Computed values

With rev-vdW-DF2, we obtain for Ru(MeCp)2 adsorbed on Ru(0001) a shortest bond from adsorbate C to surface Ru of 2.31 Å, a shortest bond from adsorbate H to surface Ru of 1.93 Å, a longest Ru-C bond length within the adsorbate of 2.22 Å, a longest C-C bond length within the adsorbate of 1.50 Å and a C-H bond length within the adsorbate of 1.16 Å.